We ran PET-OMAD-S (machine-learned potential) on Ge1 O8 Si2 Zr1 in Pm, monoclinic and found that its lowest q = 0 optical phonon frequency ν$_{opt}$ (minus sign if imaginary) is 141.4 cm⁻¹.
When Au1 Na1 O8 Re2 in I-4, tetragonal is calculated with SevenNet-0 (machine-learned potential), the lowest q = 0 optical phonon frequency ν$_{opt}$ (minus sign if imaginary) is -26.00 cm⁻¹.
We ran PBE on ordered PbHf$_{0.5}$Ti$_{0.5}$O$_{3}$ in P4/mmm, tetragonal (remark: doubtful: it includes the strain energy of another functional's geometry) and found that its ΔE$_{f}$ is -2.41 eV/atom.
When Au10 Bi1 Sn1 in C2, monoclinic (uniaxially strained by +1.6% along [100]) is calculated with MACE-MPA-0 (machine-learned potential), the strain-induced change in total energy is 0.388 meV per atom and the longitudinal stress in uniaxial tension (+) or compression (−) is 0.383 GPa.
We ran SevenNet-0 (machine-learned potential) on HfSnSiGeO8 in Imm2 (remark: without LO-TO splitting) and found that its highest phonon wavenumber at q = 0 (without LO–TO splitting) is 828 cm⁻¹.
We ran PBEsol on Cs2 I6 In1 Li1 in P4/mmm, tetragonal (under 1 GPa) and found that its a-axis length is 5.803 Å, its lattice parameter c is 11.49 Å, its ρ is 4.930 g/cm³, its mean nearest-neighbour distance is 3.062 Å, its shortest center-to-vertex distance in the Li coordination polyhedron is 2.902 Å and its maximum first-shell bond length around lithium is 2.952 Å.
We ran PET-OMat-S (machine-learned potential) on Fe1 Ni1 Pd1 Pt1 in P2/m, monoclinic and found that its modulus of rigidity (Hill average) is 97.89 GPa, its VRH Young's modulus is 257.9 GPa, its ν$_{VRH}$ is 0.317, its polycrystalline P-wave velocity is 5.272 km s⁻¹, its S-wave velocity of the polycrystalline material is 2.729 km s⁻¹ and its elastic-constant Debye temperature T$_{D}$ is 385.4 K.
When Ge2 Mo3 Ru3 Si1 in P-6, hexagonal is calculated with PET-OMat-S (machine-learned potential), the lowest q = 0 optical phonon frequency ν$_{opt}$ (minus sign if imaginary) is 55.77 cm⁻¹.
We ran MACE-MPA-0+D3(BJ) (machine-learned potential) on ordered In$_{0.25}$Sc$_{0.75}$N in Pmm2, orthorhombic (biaxial ε$_{∥}$ = +2%, (001) plane) and found that its strain-induced change in total energy is 7.075 meV per atom and its ⟨σ$_{∥}$⟩ (tension positive) is 4.073 GPa.
We ran PBEsol on MgHf2O5 in Cmcm (+2.25% uniaxial strain along [001], other dimensions held) and found that its calculated direct band gap is 4.824 eV.
When NaCu7O4 in C2/m is calculated with PBE+D3(BJ), the harmonic mean of the directional hole effective masses is 1.151 m₀.
When ordered Sn$_{0.75}$Ge$_{0.25}$S$_{2}$ in P2/m, monoclinic is calculated with PBE+D3(BJ), the harmonic mean of the directional hole effective masses is 0.861 m₀.
When As1 I1 Pd1 Pt1 in P3m1, trigonal is calculated with PBE, the density of states within about 0.2 eV of the Fermi energy is 0.634 states/eV per atom and the average v$_{F}$ is 3.421 10⁵ m/s.
We ran PET-OMAD-S (machine-learned potential) on Al2 In1 in P-3m1, trigonal and found that its lowest q = 0 optical phonon frequency ν$_{opt}$ (minus sign if imaginary) is 13.18 cm⁻¹.
When Au1 Cr4 In1 S8 in F-43m, cubic is calculated with PBEsol, the net spin moment is 0.85 μB per atom.
We ran LDA on Cr1 N2 Zr1 in P4/mmm, tetragonal (biaxial ε$_{∥}$ = +1.5%, (001) plane) and found that its atomic volume is 10.5 Å³ per atom.